Simulation summary

With PBEsol, we obtain for barium iron niobate in Amm2, #38 (spins ferromagnetic) (remark: doubtful: it includes the strain energy of another functional's geometry) a formation energy of -2.56 eV/atom.